DFT results

Compound	Space group	System	Method	Remark	Result
(Y, Li) co-doped rutile TiO2 (1 Ti-site Y and 1 interstitial Li in 16 f.u.)	-	lowest arrangement found, stress-free, space group P1, the ideal rutile cell's axes a ≤ b	GGA-PBEsol	the same calculation in PBEsol on the r2SCAN+rVV10 structure missed its lab check; the rutile cell can't hold a distortion that may lower it	ε∞,aa 6.60; high-frequency relative permittivity ε∞ in the b direction 6.63; high-frequency dielectric constant along c 7.93
amorphous In-Ga-O with In:Ga = 2:1	-	O atom (neighbours Ga at 1.97 Å (which has 5 O), In at 2.17 Å (6 O), Ga at 2.18 Å (5 O), In at 2.19 Å (7 O)), defect-free, quenched sample 5, 1 eV broadening, energy scale calibrated to ZnO's measured peak	LAK with a full core hole on r2SCAN geometries	such values missed their lab check; a learned potential made the glass	E_onset (O K-edge, σ = 0.25 Mb) 531.78 eV; normalized first moment of the O K-edge XAS spectrum over 528–548 eV 538.61 eV; energy of the 1st of 3 peaks in the oxygen K-edge X-ray absorption spectrum 533.5 eV; O K-edge NEXAFS peak energy (2nd peak out of 3) 536.5 eV; energy of the 3rd of 3 peaks in the O K-edge XAS spectrum 541.2 eV
a single Al adatom on bare GaAs(110)	-	-	r2SCAN+rVV10	-	nearest-neighbor Ga distance at the saddle point of the minimum-barrier hop 2.63 Å; height above the topmost atom of the clean surface at the saddle point of the lowest-barrier hop 1.18 Å; net atomic charge from Bader analysis at the saddle of the easiest hop 0.68 e; size of the adatom's Hirshfeld spin moment at the activated state of the easiest hop 0.49 μ_B
amorphous In-Zn-O with In:Zn = 1:2	-	Zn atom (bonded to 5 O at 2.00 to 2.23 Å), defect-free, quenched sample 4	LAK on r2SCAN geometries	such values missed their lab check; a learned potential made the glass	⁶⁷Zn C_Q 11.5 MHz
pyridine adsorbed on bare zinc-blende ZnS(110)	-	coverage 0.82 per nm², intact	r2SCAN+rVV10	-	net atoms-in-molecules (Bader) charge on the adsorbate 0.10 e; shift in the local vacuum level above the surface upon adsorption -1.15 eV
amorphous InGaZnO4 of low density (5.24 g/cm³)	-	O atom (of a hydroxyl; neighbours Ga at 1.94 Å (which has 5 O), In at 2.31 Å (6 O); H at 0.968 Å; 0.97 Å from the defect) at interstitial H (charge +1; as a hydroxyl; nearest metals Ga at 2.4 Å, Ga at 2.6 Å, In at 2.8 Å, In at 3.1 Å and Zn at 3.3 Å)	r2SCAN with a full core hole	such values missed their lab check; a learned potential made the glass; includes a lasting rearrangement of the glass	E_onset(with defect) − E_onset(without defect) for the same atom's O K-edge absorption 2.19 eV; O K-edge NEXAFS centroid shift referenced to the same atom without the defect 0.81 eV
β-SiC	-	C monovacancy, net spin 1 μB at charge +1 and 0 μB at charge 0	DD-r2SCAN	-	mass-weighted displacement ΔQ between charge states +1 and 0 1.91 amu^½ Å; peak atomic displacement for the +1/0 charge-state pair 0.16 Å
bare TiO2(110) in the rutile structure	-	ordered monolayer of the phosphonic acid C11H23O3P (R-PO(OH)2 → RPO3H* + H*, R = undec-10-enyl, H* on a surface anion)	BEEF-vdW on rev-vdW-DF2 geometries	this kind of calculation missed its lab check; sensitive to the slab's thickness; at one density or more, not every molecule is bonded to the surface; at one density or more, protons moved, so the layer isn't quite the equation's product	surface density that minimises the energy per adsorbed molecule (2.61, 3.49 and 5.23 compared) 2.61 molecules/nm²
amorphous indium gallium zinc oxide with an atomic ratio of In:Ga:Zn = 5:1:3	-	O atom (neighbours Zn at 1.90 Å (which has 4 O), In at 2.07 Å (5 O), In at 2.11 Å (5 O); 2.89 Å from the defect) at an O vacancy (charge +2; the missing O was bonded to 3 In and 1 Zn; nearest metals Zn at 2.1 Å, In at 2.5 Å, In at 2.6 Å, In at 2.8 Å and Zn at 3.1 Å), 1 eV broadening, energy scale calibrated to ZnO's measured peak	LAK with a full core hole on r2SCAN geometries	such values missed their lab check; a learned potential made the glass; includes a lasting rearrangement of the glass	E_onset (O K-edge, σ = 0.25 Mb) 531.00 eV; normalized first moment of the O K-edge XAS spectrum over 528–548 eV 538.54 eV; energy of the 1st of 4 peaks in the oxygen K-edge X-ray absorption spectrum 534.9 eV; O K-edge NEXAFS peak energy (2nd peak out of 4) 538.9 eV; energy of the 3rd of 4 peaks in the O K-edge XAS spectrum 540.4 eV; O K-edge XANES peak energy (peak 4 of 4) 544.3 eV
AlH2(N(CH3)3) adsorbed on Al/Cu-terminated θ-CuAl2(101)	-	-	r2SCAN+rVV10//rev-vdW-DF2	the same calculation in rev-vdW-DF2 missed its lab check	ΔE_form (ref. Al(s), CH4(g), NH3(g), H2(g)) 1.52 eV
dissociation of adsorbed CH2NH to adsorbed CH2N and H on Sc/Si-terminated ScSi(010) (unit cell with c < a < b)	-	-	optB88-vdW//rev-vdW-DF2	the same calculation in rev-vdW-DF2 missed its lab check	activation energy from the adsorbed reactant 1.07 eV; energy of the activated complex relative to the reactant in the gas phase -0.73 eV
monolayer of MoS2, then modified (S replaced by F: 2.9 per nm²)	-	recoil ejection of MoF from the surface, kick along the outward normal to the group MoF as a whole with ligands that it shared with its neighbours, which has 3 Mo-S, 2 Mo-F and 1 F-Mo bonds to the surface and whose Mo lies 1.51 Å below the highest atom, 1.40 nm² cell at 0 K, one trajectory after a recoil of 11.29 eV, the departing fragment being the kicked atoms with any ligands that hung on them, less any that have broken away	r2SCAN molecular dynamics	-	rise of the departing fragment at a time of 13.73 fs 0.56 Å; rise of the departing fragment at a time of 28.15 fs 1.02 Å; rise of the departing fragment at a time of 46.95 fs 1.53 Å; rise of the departing fragment at a time of 65.55 fs 2.01 Å; rise of the departing fragment at a time of 88.39 fs 2.55 Å; rise of the departing fragment at a time of 108.01 fs 3.00 Å
wurtzite GaN	-	Si–vacancy defect pair (Si_Ga–V_Ga), in its lowest form at each charge	DD-r2SCAN	not checked against measurements	(-/2-) double acceptor level above the valence band 2.23 eV; pressure coefficient of the (-1/-2) transition level relative to the valence band maximum 3 meV/GPa; ∂(E_CBM − ε(-1/-2))/∂P 34 meV/GPa
β-phase Si3N4 (0001) surface with areal densities of 6.0 NH2/nm² and 6.0 NH/nm²	-	band of the antisymmetric C-H stretch of CH3 bonded to N (the lower in wavenumber of 2 such; 4 modes per cell) at the reacting site before the step N-Hf(NH2)(NMe2)2* + NH3 → N-Hf(NH2)2(NMe2)* + HNMe2 (earlier: Hf(NMe2)4 binds at N-H and loses NMe2 as HNMe2, then NH3 replaces the grafted group's NMe2 with NH2, releasing HNMe2), 1.5 nm² cell	rev-vdW-DF2	such values missed their lab check in r2SCAN+rVV10	intensity-weighted average harmonic wavenumber 2851 1/cm
H3PO4-mediated Al–N bond scission in the AlN model cluster Al(OH)2(H2O)-NH2 in water	-	3 further explicit waters, etchant at 1 mol/L, an alternative to the lowest path found, a path on which the metal first binds the new group	PBE0-D3(BJ)/SMD//B3LYP-D4	this method missed its lab check; the metal has fewer neighbors than in many solids, so may react far more easily than its film; the metal may hold too few waters; ωB97M-V's barriers on metals are below measured ones	Gibbs free energy of activation ΔG‡ at 25 °C for the greatest climb from the reactants or any previously reached minimum 39.3 kJ/mol
Mo2C	Pbcn	Fe on C's site	optB86b-vdW on r2SCAN geometries	not checked against measurements	Fe impurity formation energy, referenced to bulk Fe and diamond 3.86 eV